DFT results

Formula & Symmetry & Method & Result \\
\hline
Rb2NH2Cl & Pnma & r2SCAN+rVV10 & density 2.91 g/cc; energy relative to the most stable decomposition products 23 meV per atom; cohesive energy of the solid 3.10 eV/atom \\
Os2RuO6 & Pnnm & r2SCAN & density 10.04 g/cc; energy relative to the most stable decomposition products 1 meV per atom; cohesive energy of the solid 5.51 eV/atom; Fermi-level density of states 0.33 per eV per atom \\